| Formula | Symmetry | Method | Remark | Enthalpy of mixing ΔH_mix with respect to pure Fm-3m potassium and Fm-3m silver [meV atom⁻¹] |
|---|---|---|---|---|
| KAg | #123 | PET-OMat-S (machine-learned potential) | doubtful: the cell and its end members may not have kept one structure | 72.90 |